When an O atom (bonded to 2 In and 2 Zn at 1.95 to 2.28 Å) in InGaZnO₄ (amorphous) (defect-free quenched configuration #2) is calculated with r2SCAN (remark: such values missed their lab check; a learned potential made the glass), the nuclear quadrupole coupling constant C_Q of ¹⁷O is -2.77 MHz and the asymmetry ηQ of the quadrupole coupling tensor is 0.72.
When an O atom (bonded to 3 In and 1 Zn; 3.27 Å from the defect) at an O vacancy holding one H (charge +1; as H on metal; the missing O was bonded to 4 In; nearest metals In at 2.2 Å, In at 2.2 Å, In at 2.3 Å, In at 2.3 Å and In at 3.4 Å) in amorphous 10:1:1 indium-gallium-zinc oxide is calculated with r2SCAN (remark: such values missed their lab check; a learned potential made the glass), the nuclear quadrupole coupling constant C_Q of ¹⁷O is 2.19 MHz and the asymmetry ηQ of the quadrupole coupling tensor is 0.52.